Simulation summary

compound; case; functional; result
pyrochlore-type In2Pd2O7; holes; r2SCAN with spin–orbit coupling; "thermopower at 900 K for a doping level of 1e+18 cm⁻³ 854 μV K⁻¹; thermopower at 900 K for a doping level of 1e+19 cm⁻³ 655 μV K⁻¹; thermopower at 900 K for a doping level of 1e+20 cm⁻³ 458 μV K⁻¹; thermopower at 900 K for a doping level of 1e+21 cm⁻³ 264 μV K⁻¹"
CrVO4-type vanadium(III) orthophosphate; -; r2SCAN+U; "vib. free energy (50 K) 95 meV atom⁻¹; vib. free energy (100 K) 94 meV atom⁻¹; vib. free energy (200 K) 89 meV atom⁻¹; vib. free energy (298 K) 78 meV atom⁻¹; vib. free energy (600 K) 13 meV atom⁻¹; vib. free energy (1000 K) -123 meV atom⁻¹"